crystal  symmetry  system  functional  remark  result
Bi$_2$TiO$_5$  Cmc2$_1$  substitutional S on the O site (1-fold site), 1-in-20 replacement  SevenNet-0+D3(BJ) (machine-learned potential)  -  substitution energy 2.55 eV
Sc4Ru2ZnGa  R-3m  (11-20) surface, 6.9 Å film  PET-MAD-S 1.6 (machine-learned potential)  -  surface energy 1.61 J/m2
Pt$_2$Pd$_3$Cu  P4/mmm  -  DFT (PBEsol)  -  volume 14.2 Å³/atom
KRuO3  R-3m  (10-11) surface, 4.5 Å film  AM05  -  density of states within about 0.2 eV of the Fermi level 0.793 states/eV per atom
half-Heusler HfPtPb  -  -  PET-MAD-S 1.6 (machine-learned potential)  without LO-TO splitting  highest zone-center phonon frequency 151 cm-1
LaN2  I4/mmm  -  r2SCAN meta-GGA  -  lattice constant a 3.731 Å; lattice constant c 6.234 Å
HfWC  P31m  neutral W-on-Hf antisite, 27-atom simulation cell  HSE06 hybrid DFT  -  density of states within about 0.4 eV of the Fermi level 0.279 states/eV per atom
NbRu$_5$Al$_4$ (110) surface  P4/mmm  slab thickness = 6.4 Å  r2SCAN meta-GGA  -  surface energy 2.47 J/m2